Computed values

GeICl (No. 156) by r²SCAN+rVV10 → E_f -0.58 eV per atom
MgPtIn (F-43m) by GGA-PBEsol → E_f -0.56 eV per atom
MgAg2GeS4 (No. 82) by r2SCAN meta-GGA → E_f -0.65 eV per atom
KSbTe (No. 129) by r²SCAN+rVV10 → E_f -0.41 eV per atom
Ca3NaSbO6 (No. 15) by r2SCAN meta-GGA → E_f -2.54 eV per atom
MgAg2Na2Te3 (No. 186) by GGA-PBE → E_f -0.62 eV per atom
TcH (No. 225) by r2SCAN meta-GGA → E_f 0.00 eV per atom
LaIrP (P63/mmc) by r2SCAN meta-GGA → E_f -1.30 eV per atom
BeNiCoSi2 (No. 156) by r2SCAN meta-GGA → E_f -0.46 eV per atom
Ag2ZrBr6 (R-3) by r²SCAN+rVV10 → E_f -1.07 eV per atom
BiBaI (No. 129) by r²SCAN+rVV10 → E_f -1.50 eV per atom
Na3O3N (No. 38) by r2SCAN meta-GGA → E_f -1.06 eV per atom